First-principles data

Ba3Sr3Bi2N2 in P63/mmc by MPB, on r2SCAN+rVV10 with the gap of HSE06 => shortest anomalous-dispersion wavelength λ_min of a waveguide 1164 nm
lutetium sulfide Lu₄S₃ in R-3m by r2SCAN+rVV10 => mass density 8.98 g/cm³, formation energy ΔEcp relative to the most competing phases 8 meV/atom, E_coh per atom 5.72 eV atom⁻¹, DOS at the Fermi level 0.32 per eV per atom
monoclinic Nd₄Al₂O₉ by r²SCAN => B0 128 GPa
lithium vanadium fluoride LiVF₃ in R3c by r²SCAN (remark: without scattering by spins) => κ_lat along the a axis at 300 K from the phonon Boltzmann equation in r2SCAN 3.34 W/m-K, lattice thermal cond. κ_latt ∥ b (T = 300 K, r2SCAN, Boltzmann eq.) 3.34 W/m-K, lattice thermal conductivity κL in the c direction at 300 K from the phonon BTE with the r2SCAN functional 3.63 W/m-K, isotope-pure κph at T = 300 K, averaged over directions (BTE, r2SCAN) 3.45 W/m-K, lattice thermal conductivity along the most conductive direction at 300 K (BTE, r2SCAN) 3.63 W/m-K
Ga₅GeAs₃Te in P1 by r2SCAN+rVV10 => κ_lat along the a axis at 300 K from the phonon Boltzmann equation in r2SCAN 16.24 W/m-K, lattice thermal cond. κ_latt ∥ b (T = 300 K, r2SCAN, Boltzmann eq.) 16.05 W/m-K, lattice thermal conductivity κL in the c direction at 300 K from the phonon BTE with the r2SCAN functional 16.09 W/m-K, thermal-conductivity-weighted median phonon mean free path at 300 K from r2SCAN BTE calculations 179.8 nm, isotope-pure κph at T = 300 K, averaged over directions (BTE, r2SCAN) 16.49 W/m-K, fractional four-phonon contribution to the inverse lifetime of heat-carrying phonons at 300 K from Boltzmann transport theory at the r2SCAN level 8.1 %
titanium tin oxide Ti₉SnO₂₀ in C2/m by MPB, on r2SCAN with the gap of HSE06 => shortest anomalous-dispersion wavelength λ_min of a waveguide 638 nm
KY(SeO₃)₂ in Pnma by HSE => theoretical smallest direct gap 5.71 eV, theoretical band-gap energy (incl. SOC) 5.71 eV
CaIn2 in P63/mmc, (10-12) surface by r²SCAN => work function 3.46 eV
Ti-V-Mn compound Ti₃V₂Mn₃ in Immm by r²SCAN => magnetic moment 0.00 μ_B/atom
tin tungsten oxide Sn₅W₈O₂₂ in P6₃/m by HSE => theoretical smallest direct gap 2.46 eV, mass density 8.26 g/cm³, formation energy ΔEcp relative to the most competing phases -12 meV/atom
AgAlTe2 in I-42d by an optimally tuned hybrid (PBE-based) => tuned short-range Hartree–Fock exchange fraction 34.8 %, spread of the WF selected for tuning 3.07 Å²
strontium gallium niobium oxide Sr₂GaNbO₆ in I4/m by HSE => lattice thermal conductivity κa at 300 K (Boltzmann transport, HSE06 hybrid functional) 3.69 W/m-K, κ_lat along the b axis at 300 K from the phonon Boltzmann equation in HSE06 3.69 W/m-K, lattice thermal conductivity along the c axis at 300 K (BTE, HSE06) 4.51 W/m-K, phonon mean-free-path at a normalised accumulated thermal conductivity of 0.5 at 300 K (Peierls–Boltzmann equation, HSE06) 2.9 nm, orientation-averaged phonon thermal conductivity at 300 K excluding phonon-isotope scattering (BTE with the HSE06 hybrid functional) 3.97 W/m-K, relative contribution of four-phonon processes to the scattering of heat-carrying modes at 300 K, from the Boltzmann transport equation with HSE06 15.0 %
zirconium tantalum silicide ZrTaSi in I4/mmm by r²SCAN => magnetic moment 0.00 μ_B/atom
calcium manganese sulfide Ca₄MnS₅ in I-4 by r2SCAN+rVV10 (remark: the magnetic order is undecided) => maximum magnetic moment on an individual atom 4.22 μ_B, saturation magnetization 0.20 T, E(lowest non-FM order) − E(FM) 0.0 meV per magnetic atom
Al₂Se₂S in Imm2 by HSE => theoretical smallest direct gap 3.26 eV
MgZnSeS in P3m1, temperature: 300, mass of: Mg, mass: 112.3 by Boltzmann equation in the hybrid HSE06, with Mg's mass set to 112.3 => wave-like tunneling fraction of κL at 300 K from the HSE06 Boltzmann transport equation with one element's atomic mass altered 0.00 %, four-phonon scattering fraction for heat-carrying phonons at 300 K (BTE, HSE06, one element's mass changed) 15.0 %, MFP above which phonons carry half of the heat at 300 K (HSE06 Boltzmann transport, mass of one element altered) 190.4 nm, HSE06 phonon BTE thermal conductivity in the a direction at 300 K with a modified mass for one atomic species 17.20 W/m-K, HSE06 phonon thermal conductivity in the b direction at 300 K from Boltzmann transport theory with one element's mass artificially altered 17.20 W/m-K, HSE06 phonon thermal conductivity in the c direction at 300 K from the Boltzmann transport equation with the mass of one atomic species changed 14.08 W/m-K